bixbyite In2O3 [Ia-3], Mo on In's site next to Si on In's site, charge +2, spin 1, on the In site with 6 O at a mean 2.19 Å and the In site with 6 O at a mean 2.19 Å, about C1 symmetry, nucleus: In with 6 O at 2.16 to 2.33 Å, 3.41 Å from the atom with the most spin by HSE06 (remark: the isotropic part lacks core polarization) -> ¹¹⁵In hyperfine A-tensor eigenvalue with the smallest absolute value 79.0 MHz, ¹¹⁵In A-tensor principal component (middle in magnitude) 79.4 MHz, largest-magnitude principal component of the indium-115 hyperfine interaction 83.1 MHz
zinc-blende indium phosphide, P–P defect pair (P_In–P_In), charge -1, spin 1/2, about C1 symmetry, nucleus: In with 4 P at 2.56 to 2.57 Å, 4.45 Å from the atom with the most spin by HSE06 (remark: this charge is never the stable one; the isotropic part lacks core polarization) -> ¹¹⁵In hyperfine A-tensor eigenvalue with the smallest absolute value 96.6 MHz, ¹¹⁵In A-tensor principal component (middle in magnitude) 101 MHz, largest-magnitude principal component of the indium-115 hyperfine interaction 125 MHz